Computed values

crystal  space group  case  functional  result
Ti2Nb4Mo8AlAg  C2/m  -  vdW-DF  average DOS within approximately ±0.4 eV of the Fermi level 0.998 states/eV per atom
In$_{7}$PBi$_{4}$Sb$_{2}$  #160  -  DFT (LDA)  average DOS within approximately ±0.4 eV of the Fermi level 0.122 states/eV per atom
La4Y2Ge3Se3  C2/m  -  HISS  average DOS within approximately ±0.4 eV of the Fermi level 0.179 states/eV per atom
Ta$_{2}$MoCo$_{8}$Ni  #156  -  DFT (PBEsol)  average DOS within approximately ±0.4 eV of the Fermi level 1.345 states/eV per atom; spin polarization near the Fermi level -17.47 %; largest local spin magnetic moment μ$_{spin}$ 0.976 Bohr magnetons
TiNbSi$_{4}$  #12  (001) biaxial strain, ε = -1.5%  BLYP  average DOS within approximately ±0.4 eV of the Fermi level 0.406 states/eV per atom
Ca$_{2}$Nb$_{2}$SnGe  #63  +1% uniaxial deformation along [010]  hybrid DFT (HSE06)  average DOS within approximately ±0.4 eV of the Fermi level 0.519 states/eV per atom; strain energy 0.573 meV atom⁻¹; uniaxial stress (tension positive) 0.780 GPa
Nb$_{4}$WCr$_{3}$N$_{4}$  #38  +0.5% uniaxial deformation along [100]  DFT (PBEsol)  average DOS within approximately ±0.4 eV of the Fermi level 0.378 states/eV per atom; strain energy 0.396 meV atom⁻¹; uniaxial stress (tension positive) 2.274 GPa
Ca2In  Pnma  -1% biaxial strain in the (001) plane  DFT (r2SCAN)  average DOS within approximately ±0.4 eV of the Fermi level 0.722 states/eV per atom; strain energy 1.482 meV atom⁻¹; mean biaxial stress (tension positive) -0.646 GPa